Calculated properties

r²SCAN run on La3Rh4Ge4 [I4/mmm], (001) surface finished: work function = 2.40 eV
r²SCAN run on SrRh2 [P63/mmc], (10-10) face finished: work function = 2.53 eV
r²SCAN run on BaSc5Ru4 [P4/nmm], (001) face finished: work function = 2.44 eV
r2SCAN+rVV10 run on ThAs2 [Pnma], (102) face finished: work function = 4.24 eV
r²SCAN run on ThRh [Cmcm], (111) face finished: work function = 3.35 eV
GGA-PBE run on LaRh [Pm-3m], (110) face finished: work function = 2.85 eV
r²SCAN run on LaCoSi3 [I4mm], (100) face, without spin polarization finished: work function = 3.85 eV
r²SCAN run on CaAcGe3 [Cmcm], (010) face finished: work function = 2.32 eV
r²SCAN run on Sr2Pd2Tl [Immm], (001) surface finished: work function = 2.11 eV
r2SCAN+rVV10 run on Pt2Pb3 [P-3m1], (0001) surface finished: work function = 3.76 eV
r²SCAN run on Ti2Hg2O [P-3m1], (0001) surface finished: work function = 4.53 eV
r²SCAN run on CsCl-type YAg, (111) face finished: work function = 3.00 eV
GGA-PBE run on BaCa2Au3 [Cmcm], (010) face finished: work function = 2.19 eV
r2SCAN+rVV10 run on BaSi2 [P6/mmm], (11-20) surface finished: work function = 2.95 eV
r2SCAN+rVV10 run on LiMgPtSn [F-43m], (110) face finished: work function = 3.31 eV
GGA-PBE run on AcSi2 [P6/mmm], (10-11) surface finished: work function = 3.56 eV
r²SCAN run on Er4Pt3 [R-3m], (01-15) surface finished: work function = 3.11 eV
GGA-PBE run on RePt2 [I4/mmm], (103) surface finished: work function = 5.35 eV
r²SCAN run on LuHfCo2 [Fm-3m], (110) face finished: work function = 4.01 eV
r2SCAN+rVV10 run on CaAu2 [Imma], (011) face finished: work function = 3.82 eV
r2SCAN+rVV10 run on ScAg2In [Fm-3m], (111) surface finished: work function = 4.58 eV
r2SCAN+rVV10 run on MgAuSb [P4/nmm], (001) face finished: work function = 3.91 eV
r2SCAN+rVV10 run on La3Rh3Ge2Si [Pmmn], (001) face finished: work function = 2.46 eV
r²SCAN run on La2PtGe [R-3m], (10-14) face finished: work function = 3.64 eV